Computed values

Compound	Symmetry	Theory	Computed bandgap energy [eV]
tetragonal Ti2ZrBa3O9	P4/mmm	PBE	1.67